DFT results

formula  symmetry  case  functional  remark  shortest Cd-Te bond (at the Te core) [Å]  longest Cd-Te bond (at the Te core) [Å]  Te-Te bond length (at the Te core) [Å]
CdTe  F-43m  perfect 60° dislocation, Burgers vector 1/2⟨110⟩, line along ⟨110⟩, glide plane (111), core structure: glide set, with a 5/7 ring and a single period, dipole array with cores 22 Å apart  r2SCAN  not checked against measurements  2.77  3.01  2.81